compound, symmetry, functional, E_form [eV/atom]
BaGdScO4, "Cmcm, #63", DFT-r2SCAN, -3.57